Simulation summary

crystal; symmetry; method; density of electronic states g(E) within roughly 0.4 eV on either side of the Fermi level [states/eV per atom]; mixing enthalpy with respect to Pmmn Sc2PSe and Pmmn Sc2PS [meV/atom]
Sc8P4Se3S; Fmm2; r²SCAN; 0.370; 3.323